crystal & symmetry & system & method & remark & highest Γ-point phonon frequency [cm⁻¹] \\
\hline
rhombohedral ScZnAlO$_4$ & No. 160 & under biaxial strain of +1% in the (0001) plane & rigid-ion Morse (force field) & without LO-TO splitting & 785 \\